First-principles data

Compound & Symmetry & Functional & Maximum zone-centre phonon frequency ω_max of the modelled cell [1/cm] & Enthalpy of mixing ΔH_mix from the Fm3̄m end members Rb₂SnBr₆ and Rb₂SnCl₆ [meV atom⁻¹] \\
\hline
Rb2SnBr2Cl4 & I4/mmm & SevenNet-l3i5 (machine-learned potential) & 271.3 & 4.584 \\